First-principles data

Hf<sub>4</sub>CN [I4<sub>1</sub>md] by DFT-r2SCAN => plasma frequency 3.65 eV, rms Fermi velocity 4.43 ×10⁵ m/s, resistivity times mean free path 17.0 ×10⁻¹⁶ Ω m², lowest plasma frequency 3.52 eV, highest plasma frequency 3.89 eV, resistivity times mean free path along best axis 14.1 ×10⁻¹⁶ Ω m²
Tl<sub>2</sub>Hg<sub>2</sub>ZrI<sub>6</sub> [C2/m] by r2SCAN+rVV10 => electrons per atom (filled shells, I 5p) 5.2, band centre from the valence band top (filled shells, I 5p) -2.37 eV
Ca<sub>16</sub>Mg<sub>12</sub>Ga [Cm] by DFT-r2SCAN => mean Bader basin volume (Ca) 20.3 Å³, mean Bader basin volume (Mg) 46.2 Å³, mean Bader basin volume (Ga) 54.2 Å³
CaTa<sub>6</sub>C<sub>3</sub>S<sub>6</sub> [C2/m] by DFT-r2SCAN => colour CIELAB (L*) 61, colour CIELAB (a*) -2, colour CIELAB (b*) -9, colour CIELAB (C*) 9
Ag<sub>2</sub>PbZrF<sub>8</sub> [Pmmm] by r2SCAN shifted to the HSE06 gap => refractive index at 589 nm (along a) 1.70, refractive index at 589 nm (along b) 1.72, refractive index at 589 nm (along c) 1.71
Pd<sub>3</sub>AgZn<sub>4</sub> [Pmmm] by DFT-r2SCAN => absorption of a small sphere in water (400 to 700 nm) 34 μm²/μm³, absorption of a small sphere in water (700 to 1350 nm) 2.4 μm²/μm³
K<sub>2</sub>BaFeO<sub>4</sub> [I-4] by r2SCAN+U => net moment 0.0 μB/atom
CsKZn<sub>2</sub>Sb<sub>2</sub> [P-3m1] by r2SCAN+rVV10 => mean electron mass 0.46 m_e
NaAcCu<sub>2</sub>Sb<sub>2</sub> [P-3m1] by r2SCAN+rVV10 => states at Fermi level with spin-orbit coupling 0.10 per eV per atom
W<sub>3</sub>Ru<sub>3</sub>Pt<sub>2</sub> [Pmmm] by DFT-r2SCAN => colour CIELAB (L*) 84, colour CIELAB (a*) 1, colour CIELAB (b*) 2, colour CIELAB (C*) 2
UGeO<sub>4</sub> [I4<sub>1</sub>/amd] by r2SCAN+U => electron density of states mass 12 m_e, effective density of conduction states at 300 K 9.9e+20 per cm³, distance to the next conduction band of its spin 0.09 eV, hole mass 15 m_e, hole density of states mass 14 m_e, effective density of valence states at 300 K 1.4e+21 per cm³
Li4Sc3PuSe8 [R-3m] by DFT-r2SCAN => mean electron mass 4.70 m_e
V<sub>2</sub>Sb [I4/mmm] by DFT-r2SCAN => resistivity times mean free path along worst axis 244 ×10⁻¹⁶ Ω m²
C<sub>30</sub>H<sub>16</sub>CuN<sub>6</sub>O<sub>2</sub> [P-1] by r2SCAN+rVV10 => electrons per atom (filled shells, N 2p) 3.5, band centre from the valence band top (filled shells, N 2p) -4.58 eV, electrons per atom (filled shells, H 1s) 0.7, band centre from the valence band top (filled shells, H 1s) -6.43 eV
BaScHO<sub>2</sub> [P3<sub>2</sub>21] by DFT-r2SCAN => electron mass (in the ab plane) 1.8 m_e, electron mass (along c) 2.1 m_e
CaRu4Sn6 [I-42m] by DFT-r2SCAN (remark: metallic, and in good metals electrons carry most of the heat) => bulk over shear modulus 2.16, longitudinal sound speed 4.87 km/s, transverse sound speed 2.61 km/s, mean sound speed 2.91 km/s, Debye temperature 313 K, minimum lattice thermal conductivity 0.73 W/(m K)